According to GGA-PBEsol, nickel at a Σ3 (112)[1-10] symmetrical tilt grain boundary in face-centered cubic rhodium (occupying Rh lattice sites, 1.41 solutes per nm²) (remark: the functionals differ on the solute's moment) has a magnetic moment of the Ni solute of 0.00 μB.